DFT results

1. Co2Ni3PtSi6 in Pm: PBEsol enthalpy of formation -0.6 eV per atom
2. cubic Mn4FeRu3Ni4Ga4 in P-43m, cubic, uniaxial strain ∥ [111]: +0.75%: HSE06 computed energy band gap 0.0 eV
3. tetragonal SrAu2O2 in I41/amd, tetragonal: HSE06 D_calc 9.576 g/cm3, average nearest-neighbour interatomic distance 2.113 Å, unit-cell parameter a 5.905 Å, cell parameter along the c axis 10.22 Å, average Au-site bond length (2 nearest neighbors) 2.034 Å
4. Sr4GeTeSe4 in I4/m: HSE06 computed energy band gap 1.9 eV
5. trigonal NaLiTa2S4 in P-3m1, trigonal: r2SCAN electron effective mass 0.53 m0
6. monoclinic Cd6S2SeTe3 in Cm, monoclinic, under biaxial strain of +1% in the (001) plane: HSEsol computed energy band gap 1.1 eV
7. tetragonal V8FeCoZn2 in I4/mmm, tetragonal: r2SCAN (remark: doubtful; without LO-TO splitting) ω_max(Γ) 298 cm-1
8. monoclinic NbPt2S4Se2 in C2/m, monoclinic: r2SCAN+D3(BJ) computed energy band gap 0.0 eV
9. rhombohedral CdAs2S4 in R-3m, rhombohedral: PET-MAD-S 1.6+D3(BJ) (machine-learned potential) Voigt–Reuss–Hill shear modulus 18.98 GPa, E_Hill 49.75 GPa, single-crystal elastic constant C11 94.73 GPa, single-crystal elastic constant C12 54.95 GPa, single-crystal elastic constant C13 21.42 GPa, single-crystal elastic constant C33 48.41 GPa
10. Mg3ZnO4 in Pmmm, +1% biaxial strain in the (100) plane: rSCAN ΔE vs. the undeformed cell 2.113 meV atom⁻¹, mean in-plane normal stress in the tension-positive convention 3.811 GPa
11. W5Ge in Cmmm, on the lattice of V5Ge: r2SCAN DOS near E_F (about ±0.2 eV) 0.572 states/eV per atom
12. tetragonal CaPt2As in I-42d, tetragonal, with the lattice vectors of BaPt2As: HSE06 computed energy band gap 0.0 eV
13. tetragonal Fe6Sc2N in P4/mmm, tetragonal, with the lattice vectors of Fe6Ga2N: PBEsol (remark: doubtful) magnetization M 0.9 μB/atom
14. tetragonal Zn2OS in I-42d, tetragonal: B1WC computed energy band gap 2.3 eV [lab value: ZnO0.5S0.5 (alloy): band gap 2.6 eV (films by pulsed laser deposition and ALD)]
15. La3Ru2Si3 in C2/m, on the lattice of La3Ru2Ge3: r2SCAN DOS near E_F (about ±0.2 eV) 0.373 states/eV per atom
16. Zr4TiIn5 in P4/mmm: SevenNet-0 (machine-learned potential) Voigt–Reuss–Hill shear modulus 20.56 GPa, E_Hill 57.48 GPa, single-crystal elastic constant C11 104.6 GPa, single-crystal elastic constant C12 82.22 GPa, single-crystal elastic constant C13 90.43 GPa, single-crystal elastic constant C33 117.8 GPa
17. tetragonal Sc4FeZn in P4/mmm, tetragonal: MACE-MPA-0 (machine-learned potential) (remark: without LO-TO splitting) ω_max(Γ) 254 cm-1
18. PbHg2S3 in P3m1, on the lattice of PbCd2S3: GLLB-SC (remark: doubtful) harmonic average of the effective mass of holes over crystal directions 0.791 m0
19. trigonal Sc3TiSn2N2 in P3m1, trigonal, under biaxial strain of +0.8% in the (0001) plane: r2SCAN V/N 16 Å³ per atom
20. rhombohedral K2CdSnBr6 in R3, rhombohedral: evGW0@r2SCAN computed energy band gap 3.4 eV
21. C2H12B2N2 in P21/c, at 2 GPa: HSE06+D3 (remark: doubtful: two programs disagree under rVV10) ΔV/V -9.416 %
22. CaScMn2Ge2 in P-3m1, spins parallel: PBEsol unit-cell parameter a 4.314 Å, cell parameter along the c axis 6.837 Å, D_calc 5.125 g/cm3, average nearest-neighbour interatomic distance 2.659 Å
23. cubic Cs2NaYbCl6 in Fm-3m, cubic, under biaxial strain of -1.2% in the (001) plane: r2SCAN (remark: 4f levels left out) ΔE vs. the undeformed cell 1.788 meV atom⁻¹, mean in-plane normal stress in the tension-positive convention -0.674 GPa
24. YAlCl6 in C2, +2% biaxial strain in the (001) plane, other dimensions held: rev-vdW-DF2 computed energy band gap 4.3 eV